Task: estimate the PBEsol result for monoclinic RbTlIn2Cl4 in No. 10.
Answer: B_0 22 GPa

Q: What does r²SCAN give for cubic AuSbAs in No. 198 (at the lattice parameters of AuBiAs)?
A: The B_0 is 68 GPa.

Task: estimate the r²SCAN result for trigonal BaMgAg2Ta2O8 in No. 147.
Answer: B_0 90 GPa

Q: What does SevenNet-l3i5 (machine-learned potential) give for rhombohedral Al7As4Sb3 in No. 146?
A: The B_0 is 59 GPa.

Task: estimate the PBEsol result for Sr4Al5Si in Amm2.
Answer: B_0 35 GPa

Q: What does PBEsol give for Be2Ge2P3Bi in C2?
A: The B_0 is 76 GPa.

Q: What does HSE06 give for tetragonal Co4CdIn3 in No. 123?
A: The B_0 is 145 GPa.

Q: What does PBEsol give for monoclinic magnesium pyrovanadate in No. 12?
A: The B_0 is 114 GPa.

Q: What does SevenNet-l3i5 (machine-learned potential) give for Sc2PdGa2 in P4/mbm?
A: The B_0 is 94 GPa.

Q: What does r²SCAN give for cubic columbium in No. 227?
A: The B_0 is 178 GPa.
Experiment gives Nb (Im-3m) a bulk modulus of 173.03 GPa (single crystal, from measured elastic constants).

Task: estimate the MACE-MPA-0 (machine-learned potential) result for trigonal YZrSbO6 in No. 163.
Answer: B_0 131 GPa

Task: estimate the PET-MAD-S 1.6 (machine-learned potential) result for Hf6N6TeS2 in P-31m.
Answer: B_0 160 GPa

Task: estimate the PBEsol result for orthorhombic In3Al2Sb4As in No. 44.
Answer: B_0 49 GPa

Q: What does PET-OMat-S (machine-learned potential) give for tetragonal HfTiZr4Si4 in No. 83?
A: The B_0 is 135 GPa.

Q: What does PBEsol give for trigonal SrScNi2Ga2 in No. 164 (at the lattice parameters of SrScPt2Ga2) (remark: doubtful: a control may not isolate what it is meant to, or may not be quite as described)?
A: The B_0 is 50 GPa.

Q: What does MACE-MPA-0 (machine-learned potential) give for CrPd5P in P4/mmm?
A: The B_0 is 142 GPa.

Task: estimate the PET-MAD-S 1.6 (machine-learned potential) result for trigonal Hg3Zn3SSe5 in No. 156.
Answer: B_0 54 GPa

Q: What does r²SCAN give for La4Ga3FeO12 in P-1?
A: The B_0 is 179 GPa.

Q: What does SevenNet-l3i5 (machine-learned potential) give for TaRu2Co in Pmm2?
A: The B_0 is 249 GPa.

Q: What does PET-MAD-S 1.6 (machine-learned potential) give for tetragonal CsRbCa2Bi2 in No. 99?
A: The B_0 is 16 GPa.

Q: What does r²SCAN give for NbWMo4 in Cmmm?
A: The B_0 is 265 GPa.

Task: estimate the PBEsol result for PdSiSe in Pca21 (on the lattice of PdSiS).
Answer: B_0 190 GPa

Task: estimate the SevenNet-0+D3(BJ) (machine-learned potential) result for orthorhombic Cs2MgMnAg2S4 in No. 21.
Answer: B_0 22 GPa

Q: What does rVV10 give for SbBS in R-3m?
A: The B_0 is 52 GPa.